* TiO2:Lu,F (rutile, 1 Lu_Ti + 1 F_O in 8 f.u.), Imm2 symmetry, lowest in energy of the configurations tested, relaxed at zero stress: PBEsol (remark: not checked against measurements) lowest zone-center optical phonon frequency of the 24-atom cell without LO-TO splitting 57 cm⁻¹, highest long-wavelength optical phonon frequency (24-atom cell, no longitudinal-transverse splitting) 793 cm⁻¹
* r-TiO2 (rutile phase), film orientation: (110), biaxial strain: -3%, space group: Imma, No. 74: PBEsol (remark: not checked against measurements; functionals give different space groups) lowest zone-center optical phonon frequency of the 24-atom cell without LO-TO splitting 60 cm⁻¹, highest long-wavelength optical phonon frequency (24-atom cell, no longitudinal-transverse splitting) 858 cm⁻¹
* Te-doped rutile TiO2 (3 Te replacing Ti in 8 formula units), SQS, no configurational averaging, zero stress, space group: C2: PBEsol (remark: not checked against measurements) lowest zone-center optical phonon frequency of the 24-atom cell without LO-TO splitting 79 cm⁻¹, highest long-wavelength optical phonon frequency (24-atom cell, no longitudinal-transverse splitting) 767 cm⁻¹
* perovskite SrTiO3 with 3 Ba for Sr in 4 formula units, lowest arrangement found, (110) film at 0% biaxial strain, space group Pm: PBEsol (remark: not checked against measurements; for one orientation of the dopants) lowest zone-center optical phonon frequency of the 20-atom cell without LO-TO splitting 92 cm⁻¹, highest long-wavelength optical phonon frequency (20-atom cell, no longitudinal-transverse splitting) 781 cm⁻¹
* Hf-doped rutile TiO2 (4 Hf replacing Ti in 8 formula units), Cm (No. 8), one SQS, σij = 0: PBEsol (remark: not checked against measurements) lowest zone-center optical phonon frequency of the 24-atom cell without LO-TO splitting 58 cm⁻¹, highest long-wavelength optical phonon frequency (24-atom cell, no longitudinal-transverse splitting) 808 cm⁻¹
* rutile-type TiO2 with 1 substitutional Al on the Ti sublattice and 1 interstitial H per 8-formula-unit cell, most energetically favorable configuration examined, (110) film epitaxially constrained to the SnO2 lattice, symmetry P1: PBEsol (remark: not checked against measurements) lowest zone-center optical phonon frequency of the 25-atom cell without LO-TO splitting 55 cm⁻¹, highest long-wavelength optical phonon frequency (25-atom cell, no longitudinal-transverse splitting) 3080 cm⁻¹
* perovskite SrZrO3 with 6 Sr replaced by Ca in a supercell of 8 formula units, one SQS supercell relaxed to zero stress, P21/m symmetry: PBEsol (remark: not checked against measurements) lowest zone-center optical phonon frequency of the 40-atom cell without LO-TO splitting 53 cm⁻¹, highest long-wavelength optical phonon frequency (40-atom cell, no longitudinal-transverse splitting) 763 cm⁻¹
* r-TiO2 (rutile phase), epitaxial (111) film with 50% of the strain needed to match IrO2, C2/m symmetry: PBEsol (remark: not checked against measurements) lowest zone-center optical phonon frequency of the 24-atom cell without LO-TO splitting 22 cm⁻¹, highest long-wavelength optical phonon frequency (24-atom cell, no longitudinal-transverse splitting) 806 cm⁻¹
* rutile TiO2 with 2 Y for Ti and 1 O vacancy in 8 formula units, lowest arrangement found, (101) film clamped to the lattice of MoO2, space group P1: PBEsol (remark: not checked against measurements) lowest zone-center optical phonon frequency of the 23-atom cell without LO-TO splitting 48 cm⁻¹, highest long-wavelength optical phonon frequency (23-atom cell, no longitudinal-transverse splitting) 811 cm⁻¹
* rutile-phase TiO2 containing 2 Al in place of Ti and 1 vacant O site per 8 formula units, Cm (No. 8), one SQS, σij = 0: PBEsol (remark: not checked against measurements) lowest zone-center optical phonon frequency of the 23-atom cell without LO-TO splitting 83 cm⁻¹, highest long-wavelength optical phonon frequency (23-atom cell, no longitudinal-transverse splitting) 851 cm⁻¹
* anatase cell of 12 TiO2 units with 2 Zn and 4 Ta occupying Ti positions, lowest-energy configuration found, relaxed to zero stress, space group P-1: PBEsol (remark: not checked against measurements) lowest zone-center optical phonon frequency of the 36-atom cell without LO-TO splitting 70 cm⁻¹, highest long-wavelength optical phonon frequency (36-atom cell, no longitudinal-transverse splitting) 869 cm⁻¹
* RP Sr4Hf3O10, fully relaxed, space group P21/c: PBEsol (remark: not checked against measurements; the Ruddlesden-Popper cell can't hold tilts that may lower it) lowest zone-center optical phonon frequency of the 34-atom cell without LO-TO splitting 58 cm⁻¹, highest long-wavelength optical phonon frequency (34-atom cell, no longitudinal-transverse splitting) 805 cm⁻¹
* rutile-type TiO2 with 1 substitutional N on the O sublattice and 1 interstitial H per 8-formula-unit cell, lowest-energy config. found, stress = 0, SG Cm: PBEsol (remark: not checked against measurements; its symmetry isn't settled) lowest zone-center optical phonon frequency of the 25-atom cell without LO-TO splitting 8 cm⁻¹, highest long-wavelength optical phonon frequency (25-atom cell, no longitudinal-transverse splitting) 3106 cm⁻¹
* Zr-doped rutile TiO2 (1 Zr replacing Ti in 8 formula units), (101)-oriented film, in-plane lattice constants fixed to those of IrO2, space group P-1: PBEsol (remark: not checked against measurements; for one orientation of the dopants) lowest zone-center optical phonon frequency of the 24-atom cell without LO-TO splitting 27 cm⁻¹, highest long-wavelength optical phonon frequency (24-atom cell, no longitudinal-transverse splitting) 826 cm⁻¹
* perovskite-type SrTiO3/LaAlO3 superlattice with (110) interfaces, 1 and 1 cation planes in turn, stress-free, space group Pmma: PBEsol (remark: not checked against measurements; its symmetry isn't settled) lowest zone-center optical phonon frequency of the 40-atom cell without LO-TO splitting 20 cm⁻¹, highest long-wavelength optical phonon frequency (40-atom cell, no longitudinal-transverse splitting) 806 cm⁻¹
* Ge-doped rutile TiO2 (1 Ge replacing Ti in 8 formula units), fully strained epitaxial (110) film on SnO2, P1 phase: PBEsol (remark: not checked against measurements; for one orientation of the dopants) lowest zone-center optical phonon frequency of the 24-atom cell without LO-TO splitting 67 cm⁻¹, highest long-wavelength optical phonon frequency (24-atom cell, no longitudinal-transverse splitting) 798 cm⁻¹